At the r²SCAN level, Cd2Mg2KAs3(0001) surface (space group R-3m) shows a surface energy per unit area of 0.42 J m⁻².
At the r²SCAN level, Nb31YN32(100) surface (space group Pm-3m) (remark: perhaps lowered by a distortion) shows a surface energy per unit area of 1.15 J m⁻².